[r2SCAN+rVV10] Al2S3 in R-3c: C44 = 54.40 GPa, Poisson's ratio (Hill) = 0.265, longitudinal wave velocity of the polycrystalline aggregate = 8.057 km/s, aggregate shear-wave velocity V_S = 4.559 km/s, Debye temperature (elastic) = 585.6 K
[DFT (r2SCAN)] Ca2In(010) slab in Pnma, film thickness 10.6 Å (remark: doubtful: it includes the strain energy of another functional's geometry): specific surface energy = 0.69 J m⁻²